DFT results

Within r2SCAN+rVV10, Cd4ZnO5 (space group Cmc21) is found to have a mass per unit volume of 7.78 g/cc, a formation energy with respect to competing phases of 44 meV/atom and a cohesive energy of the solid of 3.46 eV/atom.
Within r2SCAN, monoclinic Ge2Sb (space group C2/m) is found to have a mass per unit volume of 5.32 g/cc, a formation energy with respect to competing phases of 62 meV/atom and a cohesive energy of the solid of 3.37 eV/atom.
Within r2SCAN, Tb6ThSe8 (space group Fm-3m) is found to have a mass per unit volume of 7.90 g/cc, a formation energy with respect to competing phases of 35 meV/atom and a total DOS at the Fermi energy of 0.51 per eV per atom.
Within r2SCAN, cubic LaPrSn6 (space group Fm-3m) is found to have a mass per unit volume of 7.50 g/cc, a formation energy with respect to competing phases of 19 meV/atom and a total DOS at the Fermi energy of 0.69 per eV per atom.
tetragonal RaSm50 (space group I4/m) (no spin) was studied in r2SCAN, where its mass per unit volume equals 7.37 g/cc and its total DOS at the Fermi energy equals 1.244 per eV per atom.
Ta2VC3 (space group C2/m) was studied in r2SCAN, where its mass per unit volume equals 11.79 g/cc, its formation energy with respect to competing phases equals 45 meV/atom, its cohesive energy of the solid equals 7.85 eV/atom and its total DOS at the Fermi energy equals 0.31 per eV per atom.
trigonal ScHf2Ti6N9 (space group P-31m) was studied in r2SCAN, where its mass per unit volume equals 7.40 g/cc, its formation energy with respect to competing phases equals 26 meV/atom, its cohesive energy of the solid equals 6.84 eV/atom and its total DOS at the Fermi energy equals 0.37 per eV per atom.
triclinic Ba23Sr6BeO30 (space group P1) was studied in PBE0, where its mass per unit volume equals 5.73 g/cc and its formation energy with respect to competing phases equals 42 meV/atom.